r²SCAN gives tetragonal Mo1 V7 (P4/mmm) (keeping the Nb₇Mo lattice) a N(E) within ~0.2 eV of EF of 2.102 states/eV per atom.